Calculations on YLuO3 [P3m1] (+3.6% biaxial strain in the (0001) plane) with PET-OMAD-S (machine-learned potential) yield a cell volume per atom of 13.1 Å^3/atom. Calculations on body-centered cubic platinum with LDA (VWN) (remark: doubtful: it includes the strain energy of another functional's geometry) yield a ΔE vs. HCP of 66.45 meV/atom.